We ran r²SCAN+rVV10 on WTeSe [No. 164] and found that its magnetic moment per atom is 0.00 Bohr magnetons per atom.
When NaLi2Y2Zr4N8 [No. 156] is calculated with DFT-PBEsol, the magnetic moment per atom is 0.00 Bohr magnetons per atom.
When CaMg18BeSe19S [No. 156] is calculated with r²SCAN+rVV10, the magnetic moment per atom is 0.00 Bohr magnetons per atom.
We ran r²SCAN+rVV10 on NaAgIn2Se4 [No. 160] and found that its magnetic moment per atom is 0.00 Bohr magnetons per atom.
We ran DFT-r2SCAN on CuB6TeSe [No. 41] and found that its magnetic moment per atom is 0.00 Bohr magnetons per atom.
When Mg4SbBr5 [No. 141] is calculated with r²SCAN+rVV10, the magnetic moment per atom is 0.00 Bohr magnetons per atom.
We ran DFT-r2SCAN on garnet-type Li3Lu3Te2O12 and found that its magnetic moment per atom is 0.00 Bohr magnetons per atom.
When orthorhombic MgSnN2 is calculated with r²SCAN+rVV10, the magnetic moment per atom is 0.00 Bohr magnetons per atom.
When Pb2HfTiO6 [R3m] is calculated with DFT-HSE06, the magnetic moment per atom is 0.00 Bohr magnetons per atom.
We ran DFT-r2SCAN on SbBO3 [No. 167] and found that its magnetic moment per atom is 0.00 Bohr magnetons per atom.
We ran r²SCAN+U+rVV10 on V(O2)F3 [No. 63] and found that its magnetic moment per atom is 0.00 Bohr magnetons per atom.
When Re4Si7 [P-4c2] is calculated with DFT-r2SCAN, the magnetic moment per atom is 0.00 Bohr magnetons per atom.
We ran DFT-r2SCAN on Bi2SeS2 [No. 160] and found that its magnetic moment per atom is 0.00 Bohr magnetons per atom.
When TlTmS2 [No. 166] is calculated with r²SCAN+rVV10 (remark: 4f moments left out), the magnetic moment per atom is 0.00 Bohr magnetons per atom.
We ran DFT-HSE06 on stibiotantalite (TaSbO4) and found that its magnetic moment per atom is 0.00 Bohr magnetons per atom.
We ran DFT-r2SCAN on TiN3 [No. 123] and found that its magnetic moment per atom is 0.00 Bohr magnetons per atom.
We ran DFT-r2SCAN on B22P3S4 [P-3m1] and found that its magnetic moment per atom is 0.00 Bohr magnetons per atom.
When RbTaS2 [No. 194] is calculated with DFT-r2SCAN, the magnetic moment per atom is 0.00 Bohr magnetons per atom.
We ran DFT-r2SCAN on FePd2 [No. 139] and found that its magnetic moment per atom is 1.30 Bohr magnetons per atom.
We ran DFT-r2SCAN on Sr5In2Se6 [No. 166] and found that its magnetic moment per atom is 0.00 Bohr magnetons per atom.
When Na2CaMg3Al2S8 [P1] is calculated with r²SCANh, the magnetic moment per atom is 0.00 Bohr magnetons per atom.
We ran DFT-HSE06 on ZnTiMoO6 [No. 146] and found that its magnetic moment per atom is 0.00 Bohr magnetons per atom.
We ran DFT-r2SCAN on Si26BC24N [No. 6] and found that its magnetic moment per atom is 0.00 Bohr magnetons per atom.
When InGaTeSe [R3m] is calculated with r²SCAN+rVV10, the magnetic moment per atom is 0.00 Bohr magnetons per atom.
When BeSiO3 [Ibam] is calculated with DFT-r2SCAN, the magnetic moment per atom is 0.00 Bohr magnetons per atom.
When Cs2Cl [No. 123] is calculated with vdW-DF3-opt2, the magnetic moment per atom is 0.00 Bohr magnetons per atom.
We ran r²SCAN+rVV10 on MgCdTe4 [No. 148] and found that its magnetic moment per atom is 0.00 Bohr magnetons per atom.
We ran DFT-r2SCAN on BaLaTi2O5N [No. 26] and found that its magnetic moment per atom is 0.00 Bohr magnetons per atom.
When Ca2AuP [No. 166] is calculated with DFT-HSE06, the magnetic moment per atom is 0.00 Bohr magnetons per atom.
We ran DFT-r2SCAN on Mg2Pb [No. 225] and found that its magnetic moment per atom is 0.00 Bohr magnetons per atom.
When Ti5Sn3 [No. 193] is calculated with DFT-r2SCAN, the magnetic moment per atom is 0.00 Bohr magnetons per atom.
We ran DFT-r2SCAN on Li2GeS3 [P61] and found that its magnetic moment per atom is 0.00 Bohr magnetons per atom.